Calculated properties

Compound; Symmetry; System; Functional; Remark; Result
neutral Ca atom interacting with a neutral Rb atom in vacuum; -; energies in the center-of-mass system, collision at zero impact parameter, lowest state found; scalar-relativistic CCSD(T); not checked against measurements; "r_min at 1 eV 2.990 Å; r_min at 3 eV 2.396 Å; r_min at 10 eV 1.854 Å; r_min at 30 eV 1.470 Å; r_min at 100 eV 1.102 Å; r_min at 300 eV 0.817 Å"
splitting of the germanium–hydrogen bond of Ge(GeH₃)₂(SiH₃)–H (a cluster mimicking SiGe) by the OH⁻ anion in water; -; reactants plus 3 explicit H2O, etchant conc. 1 M, direct non-adduct route; r2SCAN-D4/SMD//B3LYP-D4; "this method missed its lab check; no saddle was found, so a constrained structure stands in for it"; ΔG‡ of the first step (concerted Ge–O formation and Ge–H cleavage) measured from the separated reactants at 25 °C 123.1 kJ mol⁻¹
neutral O atom interacting with a neutral V atom in vacuum; -; lowest electronic state found, relative to the separated-atom limit; scalar-relativistic PBE0; not checked against measurements; "two-body interaction energy at 0.125 Å separation 9191.0 eV; two-body interaction energy at 0.15 Å separation 6713.9 eV; two-body interaction energy at 0.2 Å separation 3868.8 eV; two-body interaction energy at 0.25 Å separation 2399.7 eV; two-body interaction energy at 0.3 Å separation 1585.7 eV; two-body interaction energy at 0.35 Å separation 1105.9 eV"
TiSi2; Fddd; interstitial H, most stable site, H taken from H2 gas; PBEsol on rescaled r2SCAN geometries; not checked against measurements; "E_sol (no ZPE) 0.32 eV; solution energy including r2SCAN zero-point energy 0.40 eV"
low quartz (silicon(IV) oxide); -; Zr at the Si position complexed with the H interstitial, charge 0, spin 1/2, about C1 symmetry, nucleus: Zr with 4 O at 1.93 to 2.19 Å, part of the defect and with the most spin; r2SCAN on HSE06 geometries; "hardly checked against measurements for such a metal; this charge is never the stable one; much of the isotropic part may be the PAW potential's error; the isotropic part is numerically unsure by about 3 MHz; the orbital term is left out, and may be large; the isotropic part lacks core polarization; in a test radical the isotropic part was over 25% off the all-electron value"; isotropic component of the ⁹¹Zr hyperfine tensor -303 MHz
dissociative attachment process e + NbF₅ → F + NbF₄⁻ in the gas phase; -; -; r2SCAN-D4//ωB97X-D3(BJ); not checked against measurements; thermodynamic energy threshold E_thr at 0 K 4.19 eV
the reactant complex of the gas-phase reaction SiCl3(CH2CH2CH3) + Si(OH)(OSiH3)3 → Si(OSiH3)3(OSiCl2(CH2CH2CH3)) + HCl; -; "singlet; second reactant: a molecular model of a lone silanol; surface modeled: silica"; ωB97X-D3(BJ); -; "H-Cl internuclear distance for the bond formed in going from reactants to products 2.60 Å; Mayer bond order (MBO) of the H–Cl bond created during the reaction 0.04"
amorphous Ta₂O₅ film surface with an areal OH density of 4.7/nm²; -; "reaction [C2H5O]* + MoCl5 → Cl* + [C2H5O]MoCl4 at a full inhibitor layer of ethanol (bound by EtOH + OH* → C2H5O* + H2O; 4.7 per nm²), less one molecule per cell,, surface cell area 1.27 nm², p = 10 Pa"; transition-state theory on HSE06-D3(BJ)//r2SCAN+rVV10; "not checked against measurements; from a constrained structure, not a true saddle; in the adsorbed product the ligand only bridges to the surface; one patch of a glass that a learned potential made; the separated products may be too high; the slab has a lower form; the top may be a constrained point on the way into the layer; with estimated vibrations"; "log10(r_net / s⁻¹) per site at 250 °C, competing reactions neglected 3.0; log10(r_net / s⁻¹) per site at 400 °C, competing reactions neglected 2.2; log10(r_net / s⁻¹) per site at 550 °C, competing reactions neglected 1.7"
SiOₓ glass (x = 1.75, simulated as Si₄₀O₇₀); -; one Ar atom; transition-state theory on r2SCAN+rVV10; "not checked against measurements; the glass is a bond-switching model; uncertain by an order of magnitude or more; a real film may be far more permeable"; "median log10 gas permeability over 5 cells (mol·m⁻¹·s⁻¹·Pa⁻¹, dilute limit, 200 °C) -26.5; median log10 gas permeability over 5 cells (mol·m⁻¹·s⁻¹·Pa⁻¹, dilute limit, 400 °C) -22.8; median log10 gas permeability over 5 cells (mol·m⁻¹·s⁻¹·Pa⁻¹, dilute limit, 900 °C) -19.0"
one Na atom on suspended graphene with a hexa-vacancy comprising one hexagonal ring; -; -; rev-vdW-DF2 on r2SCAN+rVV10 geometries; the same calculation in r2SCAN+rVV10 missed its lab check; "adsorption energy at the most stable site, relative to the isolated atom (positive = bound) 3.45 eV; lowest-energy-site energy with respect to an adatom on the pristine monolayer -2.74 eV"
clean W(110) surface; -; recoil ejection of W from the surface, kick along the outward normal to the W atom, which has 10 W-W bonds to the surface and is outermost, 0.85 nm² cell at 0 K; r2SCAN molecular dynamics; "not checked against measurements; the free atom's calculated spin isn't the real one's"; "estimated final outward KE of ejected W following a recoil of 11.18 eV 0.52 eV; estimated final outward KE of ejected W following a recoil of 14.48 eV 3.88 eV"
Rh on Pd's site in free-standing monolayer PdSe2 (pentagonal); -; -; dielectric-dependent range-separated hybrid r2SCAN; -; "favored charge state with the Fermi energy at the gap centre 0.00 e; maximum stable defect charge q_max 0.00 e; lowest stable charge state -1 e"